| Formula | Symmetry | Method | Magnetic moment per atom [μB per atom] |
|---|---|---|---|
| Nb3S4 | P6_3/m, No. 176 | r²SCAN+rVV10 | 0.00 |
| LaIr3B | Pm-3m, No. 221 | DFT-PBE | 0.00 |